r2SCAN meta-GGA predicts that a neutral Ag-on-Sn antisite (5-fold site) in Ba2Ag4Sn3Bi (space group P-4m2) (30-atom cell) has an electronic density of states near the Fermi level (within about 0.4 eV) of 0.425 states/eV per atom.